Calculated properties

According to r2SCAN meta-GGA, the α'-distrontium silicate(010) surface (outermost layer O, subsurface Sr2SiO2) has a filled surface states above valence top of 0.17 eV, an empty surface states below conduction bottom of 1.08 eV and a tensile surface stress averaged over directions of -0.3 N/m. According to r2SCAN meta-GGA, a (10-11) slab of potassium hexanitroruthenate(II) [R-3, #148] (outermost layer O, subsurface KO) has a filled surface states above valence top of 0.11 eV and a tensile surface stress averaged over directions of 0.3 N/m. At the r2SCAN meta-GGA level, the Mo1 O6 Sr3(10-1) surface [P2_1/c, #14] (outermost layer O, subsurface O, O and Sr) shows a filled surface states above valence top of 0.84 eV and a tensile surface stress averaged over directions of 1.8 N/m. According to r2SCAN meta-GGA, the H4 Pd1 Rb2(201) surface [P4_2/mnm, #136] (outermost layer H, subsurface a half layer of Rb, H and Pd) has a filled surface states above valence top of 0.40 eV and a tensile surface stress averaged over directions of 0.2 N/m. According to r2SCAN meta-GGA, the tri-α-PbO2-type zinc tantalate(010) surface (outermost layer 2 O, subsurface Ta) has a filled surface states above valence top of 0.31 eV, an empty surface states below conduction bottom of 0.10 eV and a tensile surface stress averaged over directions of 2.2 N/m. According to r2SCAN meta-GGA, the (1-13) surface of Li4TeO5 [P-1] (ending in Li4TeO5 over Li4TeO5) has a filled surface states above valence top of 1.65 eV, an empty surface states below conduction bottom of 0.88 eV and a tensile surface stress averaged over directions of 1.5 N/m. At the r2SCAN meta-GGA level, the Cr2 O8 Sr1 Zn1(10-14) surface [R-3, #148] (outermost layer O, subsurface O, O, O and SrZnCr2) shows a filled surface states above valence top of 0.29 eV and a tensile surface stress averaged over directions of 0.4 N/m. At the r2SCAN+rVV10 level, the (102) surface of Ba2ErCl7 [P21/c] (ending in 2 Cl over Cl) (remark: 4f levels left out) shows a filled surface states above valence top of 0.16 eV and a tensile surface stress averaged over directions of 0.6 N/m.